Compound	Symmetry	Theory	Result
Ti$_{5}$CoSb$_{2}$	I4/mcm	r2SCAN	shortest Ti–Co distance 2.56 Å; Ti–Ti nearest-neighbor distance 2.57 Å; shortest Ti–Sb distance 2.73 Å
C$_{20}$H$_{18}$OS	P2$_{1}$	r2SCAN+rVV10	average net Bader charge per C atom 0.01 e; average net Bader charge per H atom 0.04 e; average net Bader charge per O atom -1.22 e; average net Bader charge per S atom 0.30 e